Cs2IBr in P4/mmm, Ba on Cs's site by the study of a defect in HSE06 (on r²SCAN+rVV10's structures) => deepest defect transition level measured from the nearer of the VBM and CBM (HSE06) 0.36 eV, depth of the donor level below the conduction band minimum calculated with HSE06 0.36 eV